DFT results

PBEsol gives orthorhombic Mo4GeSi7 (space group Pmm2) a bulk modulus B_0 of 214 GPa.

HSE06 predicts that Ca2LaSe3 (space group Immm) has a bulk modulus B_0 of 58 GPa.

PBEsol gives LaCd (space group R-3m) a bulk modulus B_0 of 50 GPa.

PBEsol gives CaMg5Bi4 (space group P-3m1) a bulk modulus B_0 of 39 GPa.

PBEsol predicts that monoclinic WTaCN (space group Pm) has a bulk modulus B_0 of 380 GPa.

r2SCAN predicts that monoclinic PdNi2Ti2 (space group C2/m) (remark: doubtful: it relaxed to a cell whose proportions differ from the given one's by over 8%) has a bulk modulus B_0 of 165 GPa.

PET-MAD-S 1.6 (machine-learned potential) predicts that tetragonal Sr3AsIBr2 (space group P4/mmm) has a bulk modulus B_0 of 32 GPa.

HSE06 gives MgYSn2 (space group P4/mmm) a bulk modulus B_0 of 60 GPa.

MACE-MPA-0 (machine-learned potential) predicts that monoclinic BeMg2Te3 (space group Cc) has a bulk modulus B_0 of 49 GPa.

PBEsol gives orthorhombic PtPd5Ta4 (space group Cmmm) a bulk modulus B_0 of 224 GPa.

PBEsol gives InAl3N2As2 (space group P3m1) a bulk modulus B_0 of 97 GPa.

PBEsol gives ScAl4N5 (space group I-4m2) a bulk modulus B_0 of 187 GPa.

PBEsol predicts that tetragonal AlGa2In2P5 (space group I-4m2) has a bulk modulus B_0 of 77 GPa.

PBEsol gives chalcopyrite BeGeN2 a bulk modulus B_0 of 202 GPa.

PET-OMat-S (machine-learned potential) gives SrMg2Zn2Ga2 (space group R-3m) a bulk modulus B_0 of 44 GPa.

PBEsol gives monoclinic Ta2GaTiC4 (space group P2/m) a bulk modulus B_0 of 274 GPa.